DFT results

At the r²SCAN level, an O atom (bonded to 2 In, 1 Ga and 1 Zn; 2.83 Å from the defect) at interstitial H (charge -1; as H on metal; nearest metals In at 1.9 Å, In at 1.9 Å, Ga at 2.8 Å, Ga at 2.8 Å and Zn at 3.2 Å) in amorphous InGaZnO4 (remark: such values missed their lab check; a learned potential made the glass; usually not the lowest form at this charge; includes a lasting rearrangement of the glass) shows an electric quadrupole coupling constant C_Q of the O-17 nucleus of 3.40 MHz and an asymmetry parameter η of the electric field gradient tensor of 0.53.
At the scalar-relativistic LDA level, a single gas-phase pair of neutral H and Ne atoms (lowest state identified, atoms colliding head-on, vs. initial relative kinetic energy) (remark: not checked against measurements) shows a minimum internuclear distance at a collision energy of 1 eV of 1.328 Å, a minimum internuclear distance at a collision energy of 3 eV of 0.990 Å, a minimum internuclear distance at a collision energy of 10 eV of 0.659 Å, a minimum internuclear distance at a collision energy of 30 eV of 0.4723 Å, a minimum internuclear distance at a collision energy of 100 eV of 0.3111 Å and a minimum internuclear distance at a collision energy of 300 eV of 0.1885 Å.
At the ωB97M-V//ωB97X-D3(BJ) level, gaseous PF2Br (name: bromodifluorophosphine) shows a vertical ionisation energy (VIE) of 10.89 eV.
At the rev-vdW-DF2 level, SiI3* on Si-terminated Mo3Si(110) shows a d_min(Si–Mo), adsorbate Si to surface Mo of 2.47 Å, a d_min(I–Mo), adsorbate I to surface Mo of 2.96 Å and a r_max(I–Si), adsorbate-internal bonds of 2.68 Å.
According to ωB97M-V//r²SCAN+rVV10, PH3 adsorbed on bare AlN(10-10) (coverage 1.08 per nm², intact) (remark: not checked against measurements) has an E_slab+ads − E_slab − E_ads,free of -1.08 eV.
At the HSE06 level, Fe adatom on free-standing monolayer 2H-WSe2 (remark: such values missed their lab check) shows a donor level (0/+1) above Ev of 1.17 eV, a donor level (0/+1) below Ec of 0.91 eV, a CTL (+1/0) w.r.t. vacuum of -4.31 eV, an acceptor level (−1/0) above Ev of 2.34 eV, an acceptor level (−1/0) below Ec of -0.27 eV and a CTL (0/-1) w.r.t. vacuum of -3.13 eV.
At the PBEsol ΔSCF on r²SCAN+rVV10 geometries level, a C atom (bonded to 2 H and O, and to Si of the surface) of intact adsorbed HCHO on p(2×2) asymmetric-dimer reconstruction of clean Si(100) (0.85 nm⁻² coverage) (remark: not checked against measurements) shows a C 1s core-level shift (CLS) referenced to C coordinated by 2 H and O in gas-phase HCHO of -4.41 eV.
At the transition-state theory on r²SCAN+rVV10 level, the reaction [C4H10O3Si]H* + MoO2Cl2 → [C4H10O3Si]MoO2Cl* + HCl at a full inhibitor layer of butyltrihydroxysilane (bound by Si(nBu)(OH)3 + NH2* → SiC4H11O3* + NH3; 3.4 per nm²), less one molecule per cell, on amorphous Si3N4 with 4.3 NH2 and 4.3 NH per 100 Å² of surface (surface cell area 1.16 nm², p = 10 Pa) (remark: not checked against measurements; its edge-sharing tetrahedra may be unusually reactive; one patch of a glass that a learned potential made; the reference layer relaxed to a lower form; the slab has a lower form; with estimated vibrations) shows a log10 of the net rate per site in s⁻¹ at 250 °C, for this reaction in the absence of competing ones of 0.8, a log10 of the net rate per site in s⁻¹ at 400 °C, for this reaction in the absence of competing ones of 0.4 and a log10 of the net rate per site in s⁻¹ at 550 °C, for this reaction in the absence of competing ones of 0.1.
At the HSE06 level, vacant O site in amorphous In–Zn oxide (In:Zn = 1:5) (structure 4, 150 atoms per cell) (remark: a learned potential made the glass; not checked against measurements; the highest saddle's energy is only estimated) shows an Em (long-range, from the deepest site), q = +2 of 1.21 eV.
According to LDA, indium- and tantalum-doped TiO2 anatase (4 In and 4 Ta in place of titanium in 8 formula units) (most stable of the configurations tested, unstressed P2/c structure, axes as in ideal anatase with a ≤ b, single-domain constant-strain values at 0 K) (remark: the same calculation in r2SCAN+rVV10 missed its lab check) has a b-axis large-signal dielectric constant κ for a ±1 MV/cm field swing of 12.1, an induced dielectric polarization P_ind (E ∥ b, 1 MV/cm) of 0.98 μC/cm2 and an energy storage density at 1 MV/cm along b of 0.49 J/cm³.
According to HSE06 on r²SCAN geometries, an O atom (neighbours Ga at 1.81 Å (which has 4 O), Ga at 1.96 Å (5 O), Ga at 2.01 Å (4 O); 2.83 Å from the defect) at an O vacancy holding two H (charge +1; as one H on metal and a hydroxyl; the missing O was bonded to 3 Ga; nearest metals Ga at 1.9 Å, Ga at 1.9 Å, Ga at 2.5 Å, Ga at 3.3 Å and Ga at 3.5 Å) in amorphous Ga2O3 (remark: not checked against measurements; a learned potential made the glass; this form is never the stable one in HSE06) has an isotropic ¹⁷O hyperfine constant a_iso of -102 MHz, a principal ¹⁷O hyperfine coupling constant of smallest magnitude of -88.0 MHz, an intermediate-magnitude principal component of the oxygen-17 hyperfine interaction of -88.0 MHz and a ¹⁷O HFC tensor principal value of greatest magnitude of -131 MHz.
At the scalar-relativistic LDA level, an isolated neutral Ag–Ag atom pair (vs. Ecm, classical scattering on the repulsive part of V(r), lowest state found) (remark: not checked against measurements) shows a cross section for momentum transfer at an energy of 100 eV of 5.19 Å², a cross section for momentum transfer at an energy of 300 eV of 3.35 Å², a cross section for momentum transfer at an energy of 1000 eV of 1.87 Å² and a cross section for momentum transfer at an energy of 3000 eV of 1.04 Å².
At the r²SCAN + spin-orbit coupling level, Hf2CoP [P21/m, no. 11] (r2SCAN-optimized geometry with lattice parameters b < a < c) shows a ⟨vF⟩ of 3.71 ×10⁵ m/s.
According to r²SCAN with semicore states, an In atom (bonded to 5 O at 2.04 to 2.25 Å) in non-crystalline In–Ga–Zn oxide with [In]:[Ga]:[Zn] = 1:1:2 (undefected host, quenched structure no. 5) (remark: such values missed their lab check, which had only other elements; a learned potential made the glass) has a C_Q(¹¹⁵In) of -268 MHz.
At the DD-r²SCAN level, a Ta interstitial defect in monoclinic HfO2 [P21/c, no. 14] (total spin moment of 1 μB in the +2 charge state and 0 μB in the +1 charge state) (remark: such barriers missed their lab check, and real ones can be far lower) shows a classical electron-capture energy barrier from the crossing of the configuration-coordinate curves, initial charge +2 of 0.52 eV and a non-radiative electron-capture barrier by Marcus theory, starting from charge state +2 of 0.39 eV.
At the r²SCAN-D4//ωB97X-D3(BJ) level, the gas-phase dissociation Al(C5Me5) → Al + C5Me5 (remark: not checked against measurements) shows a ΔE_diss(0 K) of 3.65 eV.
At the r²SCAN level, Al on Ti's site in amorphous Ru50Ti50 (mean over sites) (remark: not checked against measurements; a learned potential made the glass; only 1 site gave a value) shows a site-substitution energy against elemental bulk Al and Ti of -0.26 eV.
At the B2GP-PLYP-D3(BJ)//ωB97X-D3(BJ) level, the dissociative attachment of a free electron to ZrF(OH) (gas phase, products Zr(OH)⁻ and F) (remark: not checked against measurements; a ground state's spin is unsure; spin-contaminated) shows a thermochemical threshold at 0 K of 6.31 eV.
At the LAK + Boltzmann transport with a constant mean free path level, L12 ScIn3 (at the r2SCAN equilibrium geometry) (remark: not checked against measurements) shows an orbital contribution to the transverse MR ratio (3-axis avg., B·λ = 100 T·nm) of 1.7 %, an orbital contribution to the transverse MR ratio (3-axis avg., B·λ = 1000 T·nm) of 38 %, an ordinary (orbital) longitudinal magnetoresistance averaged over three axes at a field–mean-free-path product of 100 T nm of 1.2 % and an ordinary (orbital) longitudinal magnetoresistance averaged over three axes at a field–mean-free-path product of 1000 T nm of 18 %.
At the HISS level, an Au interstitial defect in alpha-Al2O3 (M_tot = 0 μ_B at q = +1, M_tot = 1 μ_B at q = 0, metastable state at q = 0) (remark: one charge is never the lowest (negative U); it has rearranged away from the named sites; this method missed its lab check) shows a donor level (0/+1) above Ev of 8.13 eV and a donor level (0/+1) below Ec of 1.32 eV.
According to ωB97M-V/C-PCM//B3LYP-D4, H2O + In(OH)2(OInF(OH)(H2O))(H2O) → InF(OH)2(H2O) + In(OH)3(H2O) in aqueous solution (pure water as a continuum only, non-dissociated solutes at 1 mol/L) (remark: checked against only a few measurements) has a change in Gibbs energy on reaction at 25 °C of 38.4 kJ/mol.
According to rev-vdW-DF2, H atom transfer from adsorbed CH3CH2CH2 to the Al-terminated Al3Ta(110) surface, leaving CH3CH2CH* (remark: not checked against measurements) has a reaction energy with each species adsorbed separately of 0.58 eV.
At the scalar-relativistic MP2 level, a single gas-phase pair of neutral F and Mn atoms (lowest state identified, atoms colliding head-on, vs. initial relative kinetic energy) (remark: not checked against measurements) shows a minimum internuclear distance at a collision energy of 1000 eV of 0.3898 Å and a minimum internuclear distance at a collision energy of 3000 eV of 0.2424 Å.
According to PBEsol ΔSCF on r²SCAN+rVV10 geometries, a surface Ru atom (bonded to 9 Ru, and to C of the adsorbate; level with the adsorbate-free surface's top heavy atom; one of 3 alike) beside intact adsorbed aniline on clean Ru(0001) (0.99 nm⁻² coverage) (remark: its lab check passed, but had no case like this) has a BE(Ru 3d5/2) relative to the Fermi edge with single-line experimental calibration of 279.77 eV and a Ru 3d5/2 chemical shift referenced to the substrate's own Ru 3d5/2 line of -0.23 eV.
At the HSE06-D3(BJ)//r²SCAN+rVV10 level, the reaction O-H* + Ru(chd)(CO)3 → O-Ru(CO)3(chd·H)* (Ru(chd)(CO)3 = tricarbonyl(1,3-cyclohexadiene)ruthenium) at a full inhibitor layer of (dimethylamino)trimethylsilane (bound by SiMe3(NMe2) + H* → SiC3H9* + C2H7N; 0.7 per nm²) on amorphous SiO2 with a methylated surface, used as a model of SiOCH, having 2.8 Si-CH3 and 1.4 OH per square nanometer (lateral cell area: 1.45 nm²) (remark: not checked against measurements; from a constrained structure, not a true saddle; one patch of a glass that a learned potential made; the slab may have a lower form) shows an energy of the transition state with respect to the separated reactants of 3.48 eV, an activation barrier relative to the adsorbed state of 4.17 eV and an inhibitor-induced shift in transition-state energy (inhibited minus uninhibited surface, each at its best site) of 2.89 eV.
According to scalar-relativistic ωB97M-V, a single gas-phase pair of neutral C and Cd atoms (state: lowest found, energy reference: free atoms) (remark: not checked against measurements) has an interatomic potential energy U(r) at r = 0.45 Å of 822.5 eV, an interatomic potential energy U(r) at r = 0.5 Å of 616.9 eV, an interatomic potential energy U(r) at r = 0.6 Å of 346.9 eV, an interatomic potential energy U(r) at r = 0.7 Å of 197.6 eV, an interatomic potential energy U(r) at r = 0.8 Å of 116.6 eV and an interatomic potential energy U(r) at r = 0.9 Å of 71.47 eV.
At the HSE06 on r²SCAN geometries level, an O atom (bonded to 2 In and 2 Zn at 1.94 to 2.21 Å) in non-crystalline In–Ga–Zn oxide with [In]:[Ga]:[Zn] = 4:2:3 (undefected host, quenched structure no. 5) (remark: such values missed their lab check; a learned potential made the glass) shows an electric quadrupole coupling constant C_Q of the O-17 nucleus of -2.64 MHz.
According to harmonic transition-state theory on RPBE//rev-vdW-DF2, the fragmentation CHNH2(a) → NH2(a) + CH(a) on (210)-oriented HfSi with silicon termination (axis convention b < c < a) has a decadic logarithm of the forward rate coefficient in s⁻¹ at 200 °C of 5.3, a decadic logarithm of the forward rate coefficient in s⁻¹ at 300 °C of 6.8, a decadic logarithm of the forward rate coefficient in s⁻¹ at 400 °C of 7.8 and a log10 of the reverse reaction rate per site in s⁻¹ at unit coverages and 300 °C of 3.6.
According to PBE0-D3(BJ)//ωB97X-D3(BJ), the gas-phase dissociative ionization e⁻ + GeH(NH2)3 → GeH(NH2)2 + NH2⁺ + 2 e⁻ (remark: not checked against measurements) has a thermochemical threshold at 0 K of 14.66 eV.
At the r²SCAN level, an O atom (neighbours Ga at 1.92 Å (which has 4 O), Zn at 2.00 Å (4 O), In at 2.14 Å (4 O), Zn at 2.24 Å (5 O); 2.98 Å from the defect) at an O vacancy (charge +1; the missing O was bonded to 3 In and 1 Zn; nearest metals In at 1.9 Å, Zn at 2.2 Å, In at 2.3 Å, In at 2.4 Å and Ga at 3.3 Å) in non-crystalline In–Ga–Zn oxide with [In]:[Ga]:[Zn] = 2:1:1 (remark: a learned potential made the glass; this form is never the stable one in HSE06) shows a s-orbital spin population in the atom's PAW sphere of 0.006 electrons and an on-site p spin magnetisation within the PAW radius of 0.077 electrons.
According to CCSD(T)//ωB97X-D3(BJ), the OAc + H⁻ channel of DEA to gaseous AcOH (parent molecule: acetic acid) (remark: not checked against measurements) has a thermochemical threshold at 0 K of 3.94 eV.
At the PBE0-D3(BJ) level, gaseous LaCl2(NHMe) shows a permanent dipole moment of 3.60 D, a highest occupied molecular orbital (HOMO) energy of -7.10 eV, a calculated HOMO–LUMO gap of 5.14 eV, a ZPE correction to the electronic energy of 142.7 kJ/mol, a S°(298 K) of 406 J/(mol K) and a harmonic wavenumber of the strongest infrared band of 311 cm-1.